Simulation summary

BEEF-vdW run on As2Ga4NSb in I-4 (remark: without LO-TO splitting) finished: highest phonon wavenumber at q = 0 (without LO–TO splitting) = 468 cm⁻¹
BEEF-vdW run on ScHf3O2S2 in P3m1 finished: E_form = -1.82 eV atom⁻¹
PBEsol run on FeV2 in Cmcm finished: Debye temperature Θ_D from the average sound velocity = 518.2 K
AM05 run on AsCd2I in I-42d finished: E_form = -0.29 eV atom⁻¹
PET-MAD-S 1.6 (machine-learned potential) run on F6SrTh in R-3 finished: E_form = -4.32 eV atom⁻¹
PBEsol run on C4Ti2V3 in C2/m finished: N(E) within ~0.2 eV of E_F = 0.417 states/eV per atom, G_H = 162.1 GPa, Young's modulus E in the Hill approximation = 397.3 GPa, ν (Hill average) = 0.226, polycrystalline P-wave velocity = 9.160 km s⁻¹, polycrystalline shear wave velocity = 5.454 km s⁻¹
HSE06 run on ordered Mg0.4Zn0.6S in R3m finished: calculated E_gap = 3.51 eV
HSE06 run on BeS4TeZn4 in R3m, [11-20] axis strained uniaxially by -3.6% finished: lowest optical-branch frequency at the BZ center (negative for an imaginary mode) = 37.34 cm⁻¹